DFT results

- Rb2Mg2S3 (space group C2/m), neutral Mg vacancy: DFT-r2SCAN change of the net moment by a vacancy 0.00 μB
- Ga3AlN4 (space group Pmn21), neutral N vacancy: DFT-r2SCAN change of the net moment by a vacancy 1 μB
- double perovskite Ca$_2$FeWO$_6$, neutral W monovacancy (V$_\text{W}$): r2SCAN+U change of the net moment by a vacancy 0.00 μB
- Ag$_2$PbO$_2$ (space group C2/c, #15), neutral O monovacancy (V$_\text{O}$): DFT-HSE06 change of the net moment by a vacancy 0.00 μB
- Y$_3$GaTe$_2$ (space group Immm, #71), neutral Te monovacancy (V$_\text{Te}$): r2SCAN+rVV10 change of the net moment by a vacancy 0.00 μB
- SrGaIrO$_6$ (space group P312, #149), neutral O monovacancy (V$_\text{O}$): DFT-r2SCAN change of the net moment by a vacancy 0.29 μB
- Cd2TiO4 (space group Pbam), neutral O vacancy: DFT-r2SCAN change of the net moment by a vacancy 0.00 μB
- Fe$_4$Ni$_5$ (space group I4/mmm, #139), neutral Ni monovacancy (V$_\text{Ni}$): DFT-r2SCAN change of the net moment by a vacancy -0.41 μB
- Tl3BO3 (space group P63/m), neutral O vacancy: r2SCAN+rVV10 change of the net moment by a vacancy 0.00 μB
- Ag2SiTeS2 (space group Imm2), neutral Ag vacancy: r2SCAN+rVV10 change of the net moment by a vacancy 0.00 μB
- HgGa$_2$Se$_2$ (space group R$\bar{3}$m, #166), neutral Se monovacancy (V$_\text{Se}$): r2SCAN+D4 change of the net moment by a vacancy 0.00 μB
- tetragonal spinel CdMn$_2$O$_4$, neutral O monovacancy (V$_\text{O}$): DFT-r2SCAN change of the net moment by a vacancy 0.00 μB
- Sc$_3$CrO$_6$ (space group R$\bar{3}$, #148), neutral Sc monovacancy (V$_\text{Sc}$): DFT-r2SCAN change of the net moment by a vacancy 1 μB
- Hf$_3$GaC$_2$ (space group P6$_3$/mmc, #194), neutral Ga monovacancy (V$_\text{Ga}$): DFT-r2SCAN change of the net moment by a vacancy 0.00 μB
- GeSiTe$_3$ (space group P$\bar{3}$1m, #162), neutral Te monovacancy (V$_\text{Te}$): DFT-r2SCAN change of the net moment by a vacancy 0.00 μB
- ScInS3 (space group Cmc21), neutral S vacancy: r2SCAN+rVV10 change of the net moment by a vacancy 0.00 μB
- HfGeTe$_3$ (space group Pnma, #62), neutral Te monovacancy (V$_\text{Te}$): r2SCAN+rVV10 change of the net moment by a vacancy 0.00 μB
- delafossite AgScO$_2$, neutral O monovacancy (V$_\text{O}$): DFT-r2SCAN change of the net moment by a vacancy 0.00 μB
- Sc$_3$BO$_6$ (space group Cmc2$_1$, #36), neutral O monovacancy (V$_\text{O}$): DFT-r2SCAN change of the net moment by a vacancy 0.00 μB
- HfSiO$_4$ (space group I4$_1$/amd, #141), neutral O monovacancy (V$_\text{O}$): DFT-HSE06 change of the net moment by a vacancy 0.00 μB
- GeNbTe$_6$ (space group C2/m, #12), neutral Ge monovacancy (V$_\text{Ge}$): r2SCAN+rVV10 change of the net moment by a vacancy 0.00 μB
- Li$_2$CdTiO$_4$ (space group I$\bar{4}$2m, #121), neutral O monovacancy (V$_\text{O}$): DFT-r2SCAN change of the net moment by a vacancy 0.00 μB
- UPt$_2$Ga (space group Pnma, #62), neutral U monovacancy (V$_\text{U}$): DFT-r2SCAN change of the net moment by a vacancy -2.91 μB
- MgZn$_2$Te$_3$ (space group Cc, #9), neutral Te monovacancy (V$_\text{Te}$): r2SCAN+rVV10 change of the net moment by a vacancy 0.00 μB
- Zn$_3$WN$_4$ (space group Pmn2$_1$, #31), neutral N monovacancy (V$_\text{N}$): r2SCANh change of the net moment by a vacancy 1 μB
- Sr$_3$Cu$_4$Ag$_4$ (space group Immm, #71), neutral Sr monovacancy (V$_\text{Sr}$): DFT-r2SCAN change of the net moment by a vacancy 0.00 μB
- Zr$_6$PtSn (space group Pm$\bar{3}$, #200), neutral Zr monovacancy (V$_\text{Zr}$): DFT-r2SCAN change of the net moment by a vacancy 1.06 μB
- Sm$_3$Au$_3$Sb$_4$ (space group I$\bar{4}$3d, #220), neutral Au monovacancy (V$_\text{Au}$): r2SCAN+rVV10 (remark: 4f moments left out) change of the net moment by a vacancy 0.00 μB
- Ta$_2$Pd$_3$Se$_8$ (space group Pbam, #55), neutral Se monovacancy (V$_\text{Se}$): DFT-r2SCAN change of the net moment by a vacancy 0.00 μB
- TiNbSbO6 (space group P-1), neutral O vacancy: r2SCAN+U change of the net moment by a vacancy 0.00 μB
- Y$_2$FeCrO$_6$ (space group P2$_1$/c, #14), neutral O monovacancy (V$_\text{O}$): r2SCAN+U change of the net moment by a vacancy 0.00 μB
- GaGeO$_3$ (space group P$\bar{3}$1m, #162), neutral O monovacancy (V$_\text{O}$): DFT-HSE06 change of the net moment by a vacancy 0.00 μB